Formula	Case	Functional	Remark	Shortest distance from the molecule's Cl to the surface's H [Å]	Shortest distance from the molecule's Mo to an inhibitor's O [Å]	Height of the precursor's Mo above the undisturbed layer's top heavy atom [Å]	Net Bader charge of the adsorbed molecule [e]
a-SiO2 with an OH site density of 4.1 sites/nm²	MoCl5 adsorbed on a full inhibitor layer of butylphosphonic acid (bound by BuPO3H2 + OH* → PC4H10O3* + H2O; 3.4 per nm²), less one molecule per cell,, 1.45 nm² cell	r²SCAN+rVV10	one patch of a glass that a learned potential made; the slab has a lower form	2.18	2.05	-3.0	-0.15